scalar-relativistic Hartree-Fock predicts that the Mo–Sn pair (neutral atoms, isolated) (lowest potential curve found, separated-atom asymptote set to zero) (remark: not checked against measurements) has an interaction energy (0.8 Å apart) of 603.8 eV, an interaction energy (0.9 Å apart) of 374.2 eV, an interaction energy (1 Å apart) of 243.0 eV, an interaction energy (1.1 Å apart) of 163.1 eV, an interaction energy (1.2 Å apart) of 111.4 eV and an interaction energy (1.3 Å apart) of 76.83 eV.

r²SCAN+rVV10//rev-vdW-DF2 predicts that the elementary step AlH(CH<sub>3</sub>)<sub>2</sub>Cl* → AlH(CH<sub>3</sub>)<sub>2</sub>* + Cl* at the Al/Rh-terminated (110) surface of RhAl (remark: the same calculation in rev-vdW-DF2 missed its lab check; a bond is so stretched that an adsorbate may be little more than its pieces; the barrier may be far too high, as the path may not begin at the reactant's lowest pose; only an estimate, as no saddle converged) has an activation barrier from the adsorbed reactant of 0.19 eV.